Calculated properties

Compound, System, Functional, Length of the newly formed O–H bond in the second product [Å], Second-product Mayer bond order for the newly created O–H bond, Hirshfeld charge of the reaction-site O atom in the second product [e]
gas-phase reaction CH3CH2SH + Si(O)(OSiH3)3 → CH3CHSH + Si(OH)(OSiH3)3, "second reactant: a molecular model of a non-bridging oxygen, which is an Si-O radical; surface modeled: silica", ωB97X-D3(BJ), 0.96, 0.93, -0.31